| crystal | case | method | remark | result |
|---|---|---|---|---|
| SiO2 on Si(001) | Si dangling bond (backed by three Si, a model of the Pb1 centre) with N in place of the Si (charge 0; 1.2 Å into the Si from the interface; nearest its centre are N at 0.0 Å, Si at 1.8 Å and Si at 1.8 Å) in a stack | PBEsol on HSE06 geometries | atoms' shifts narrowly missed their lab check; one small model of the interface | change in initial-state Si 2p binding energy caused by the defect at one atom 3.7 Å from its centre 0.08 eV; defect-induced ΔE$_{B}$(Si 2p) (initial state, one atom 3.8 Å from the defect center, 3rd highest of 3 distinct values there) -0.05 eV; initial-state Si 2p core-electron binding energy shift (ΔCEBE) induced by the defect on one atom lying 3.8 Å from its centre, the 2nd of 3 classes at that radius from highest to lowest value 0.01 eV; initial-state Si 2p binding-energy shift caused by the defect (mean over 3 atoms 3.8 Å from the defect's centre, the highest in value of 3 sorts there) 0.14 eV; change in initial-state Si 2p binding energy caused by the defect at one atom 3.9 Å from its centre 0.07 eV; change in initial-state O 1s binding energy caused by the defect at one atom 3.9 Å from its centre -0.09 eV |
| SiO$_{2}$/4H-SiC(11$\bar{2}$0) | Si dangling bond (backed by three C) with added F (charge +1; spin moment 1 μB; at the interface; nearest its centre are F at 0.8 Å, Si at 0.8 Å and C at 2.2 Å) in a stack | PBEsol on HSE06 geometries | atoms' shifts narrowly missed their lab check; one small model of the interface; includes a wider rearrangement of the stack | change in initial-state Si 2p binding energy caused by the defect at one atom 0.8 Å from its centre 1.11 eV; change in initial-state C 1s binding energy caused by the defect at one atom 2.2 Å from its centre 0.45 eV; initial-state C 1s BE shift due to the defect for the atom with the lower of 2 distinct values 2.3 Å from its center 0.56 eV; initial-state C 1s core-level shift (CLS) in binding energy due to the defect for a single atom at 2.3 Å from its centre (higher in value of 2 inequivalent sites there) 0.86 eV; change in initial-state O 1s binding energy caused by the defect at one atom 2.8 Å from its centre 0.96 eV; change in initial-state Si 2p binding energy caused by the defect at one atom 3.1 Å from its centre 1.23 eV |
| structural model 2 of the SiO$_{2}$ film on Si$_{3}$N$_{4}$ | Si dangling bond (backed by three N) (charge -1; 5.4 Å into the amorphous Si3N4 from the interface; nearest its centre are Si at 0.0 Å, N at 1.7 Å and N at 1.7 Å) in a stack | PBEsol on HSE06 geometries | atoms' shifts narrowly missed their lab check; one small model of the interface; the defect has rebonded away from its first site | change in initial-state Si 2p binding energy caused by the defect at one atom 0.0 Å from its centre -0.16 eV; defect-induced ΔE$_{B}$(N 1s) (initial state, averaged over 2 atoms 1.7 Å from the defect center, lower of 2 distinct values there) -0.27 eV; initial-state N 1s core-level shift (CLS) in binding energy due to the defect for a single atom at 1.7 Å from its centre (higher in value of 2 inequivalent sites there) -0.15 eV; change in initial-state Si 2p binding energy caused by the defect at one atom 2.3 Å from its centre -0.92 eV; change in initial-state Si 2p binding energy caused by the defect at one atom 2.8 Å from its centre -0.21 eV; change in initial-state Si 2p binding energy caused by the defect at one atom 2.9 Å from its centre -0.25 eV |
| SiO$_{2}$/Si$_{0.75}$Ge$_{0.25}$(110) strained to Si | Si dangling bond (backed by three O) (charge +1; 4.0 Å into the amorphous SiO2 from the interface; nearest its centre are Si at 0.0 Å, O at 1.6 Å and O at 1.6 Å) in a stack | PBEsol on HSE06 geometries | atoms' shifts narrowly missed their lab check; one small model of the interface; atoms move off their sites | change in initial-state Si 2p binding energy caused by the defect at one atom 3.0 Å from its centre 0.64 eV; initial-state O 1s BE shift due to the defect for the atom with the lower of 2 distinct values 3.1 Å from its center 0.47 eV; initial-state O 1s core-level shift (CLS) in binding energy due to the defect for a single atom at 3.1 Å from its centre (higher in value of 2 inequivalent sites there) 0.88 eV; defect-induced ΔE$_{B}$(Si 2p) (initial state, one atom 3.1 Å from the defect center, 3rd highest of 3 distinct values there) 0.56 eV; initial-state Si 2p core-electron binding energy shift (ΔCEBE) induced by the defect on one atom lying 3.1 Å from its centre, the 2nd of 3 classes at that radius from highest to lowest value 1.31 eV; initial-state Si 2p core-level shift (CLS) in binding energy due to the defect for a single atom at 3.1 Å from its centre (highest in value of 3 inequivalent sites there) 1.47 eV |
| Si(001)–HfO$_{2}$ interface | Si dangling bond (backed by two Si and one O) (charge 0; spin moment 1 μB; 0.6 Å into the Si from the interface; nearest its centre are Si at 0.0 Å, O at 1.6 Å and Si at 2.3 Å) in a stack | PBEsol on HSE06 geometries | atoms' shifts narrowly missed their lab check; one small model of the interface | change in initial-state Si 2p binding energy caused by the defect at one atom 0.0 Å from its centre 0.14 eV; change in initial-state O 1s binding energy caused by the defect at one atom 1.6 Å from its centre 0.06 eV; defect-induced ΔE$_{B}$(Si 2p) (initial state, averaged over 2 atoms 2.3 Å from the defect center) 0.08 eV; change in initial-state Si 2p binding energy caused by the defect at one atom 3.2 Å from its centre 0.00 eV; change in initial-state O 1s binding energy caused by the defect at one atom 3.4 Å from its centre 0.00 eV; defect-induced ΔE$_{B}$(Si 2p) (initial state, averaged over 2 atoms 3.7 Å from the defect center) 0.03 eV |
| Si(001)/SiO$_{2}$/HfO$_{2}$ structure with aluminum incorporated in the gate dielectric | Si dangling bond (backed by three Si) (charge -1; 0.3 Å into the Si from the Si/SiO2 interface at the channel's upper face; nearest its centre are Si at 0.0 Å, Si at 2.4 Å and Si at 2.4 Å) in a stack | PBEsol on HSE06 geometries | atoms' shifts narrowly missed their lab check; one small model of the interface | change in initial-state Si 2p binding energy caused by the defect at one atom 0.0 Å from its centre -0.92 eV; initial-state Si 2p BE shift due to the defect for the atom with the lower of 2 distinct values 2.4 Å from its center -0.49 eV; defect-induced ΔE$_{B}$(Si 2p) (initial state, averaged over 2 atoms 2.4 Å from the defect center, higher of 2 distinct values there) -0.41 eV; change in initial-state O 1s binding energy caused by the defect at one atom 3.3 Å from its centre -0.41 eV; change in initial-state O 1s binding energy caused by the defect at one atom 3.5 Å from its centre -0.19 eV; change in initial-state O 1s binding energy caused by the defect at one atom 3.6 Å from its centre -0.20 eV |
| Si(001)–Si$_{4}$O$_{5}$N$_{2}$ interface | Si vacancy (charge 0; 1.8 Å into the Si from the interface; nearest its centre are O at 1.2 Å, Si at 2.2 Å and Si at 2.3 Å) in a stack | PBEsol on HSE06 geometries | atoms' shifts narrowly missed their lab check; one small model of the interface; atoms move off their sites | initial-state Si 2p core-level shift (CLS) in binding energy due to the defect for a single atom at 3.9 Å from its centre (highest in value of 3 inequivalent sites there) 0.70 eV; defect-induced ΔE$_{B}$(Si 2p) (initial state, averaged over 2 atoms 4.0 Å from the defect center, lower of 2 distinct values there) -0.40 eV; initial-state Si 2p core-level shift (CLS) in binding energy due to the defect for a single atom at 4.0 Å from its centre (higher in value of 2 inequivalent sites there) -0.26 eV; change in initial-state O 1s binding energy caused by the defect at one atom 4.1 Å from its centre 0.35 eV |
| HfO$_{2}$/SiO$_{2}$ on (001) Si$_{0.75}$Ge$_{0.25}$ coherently strained to silicon | O vacancy (charge 0; 2.2 Å into the amorphous SiO2 from the Si0.75Ge0.25/SiO2 interface at the channel's upper face; nearest its centre are Si at 1.2 Å, Si at 1.4 Å and O at 2.2 Å) in a stack | PBEsol on HSE06 geometries | atoms' shifts narrowly missed their lab check; one small model of the interface; the alloy is an ordered stand-in | change in initial-state Si 2p binding energy caused by the defect at one atom 1.2 Å from its centre -0.13 eV; change in initial-state Si 2p binding energy caused by the defect at one atom 1.4 Å from its centre -0.10 eV; change in initial-state O 1s binding energy caused by the defect at one atom 2.2 Å from its centre 0.01 eV; initial-state O 1s BE shift due to the defect for the atom with the lower of 2 distinct values 2.3 Å from its center 0.00 eV; defect-induced ΔE$_{B}$(O 1s) (initial state, averaged over 2 atoms 2.3 Å from the defect center, higher of 2 distinct values there) 0.10 eV; change in initial-state O 1s binding energy caused by the defect at one atom 2.6 Å from its centre -0.09 eV |